Computed values

crystal	space group	functional	result
MoNiAg2Al6	Amm2	DFT-r2SCAN	lattice parameter a 4.481 Å; length of lattice vector b 4.450 Å; length of lattice vector c 14.95 Å; D_calc 5.930 g/cm3; mean nearest-neighbour (NN) spacing 2.590 Å; minimum first-shell distance around Ni 2.448 Å
Ag4Hg2Sn2SeS3Te4	Cm	DFT-PBEsol	lattice parameter a 12.20 Å; length of lattice vector b 8.823 Å; length of lattice vector c 8.508 Å; D_calc 6.367 g/cm3; mean nearest-neighbour (NN) spacing 2.571 Å; conventional unit cell angle β 90.03 degrees
ordered Ta0.5Nb2.5W2Co	I4mm, tetragonal	DFT-PBEsol	calculated band gap 0.00 eV
Pb2AlNbO6	Fm-3m, cubic	GLLB-SC	effective mass of electrons 0.74 m_0